Computed values

With r2SCAN+rVV10, we obtain for GaN(10-10) with one NH2 on each top Ga and one H on each top N, after 2.0 NH2 per nm² are replaced by F (0.99 nm^2 surface supercell) (remark: from a provisional projection) a mean ICOHP of the intact Ga–N back bonds before modification, for surface Ga bonded to 1 F of the added atoms of -5.46 eV and an average Ga-N back-bond ICOHP after surface modification (unbroken bonds, surface Ga with 1 added F) of -5.78 eV.
With r2SCAN+rVV10, we obtain for β-Si3N4(0001) with 6.0 OH and 6.0 NH per nm², after Br-for-OH exchange at 6.0 per nm² (1.50 nm^2 surface supercell) (remark: from a provisional projection; the starting surface has a lower form) a mean ICOHP of the intact Si–N back bonds before modification, for surface Si bonded to 1 Br of the added atoms of -8.18 eV and an average Si-N back-bond ICOHP after surface modification (unbroken bonds, surface Si with 1 added Br) of -8.15 eV.
Calculations on bare ZrN(100) following chlorine adsorption, 19.1 × 10¹⁴ cm⁻² Cl added (0.84 nm^2 surface supercell) with r2SCAN+rVV10 (remark: a rebuilt layer, which a real surface needn't reach; from a provisional projection; its electronic state is in doubt; the slab may be too thin) yield an initial mean ICOHP of the Zr–N back bonds that survive modification, for surface Zr that ends up lifted and bonded to 3 added Cl of -3.43 eV and an avg. intact Zr-N back-bond ICOHP (after modification, lifted surface Zr bonded to 3 added Cl) of -4.94 eV.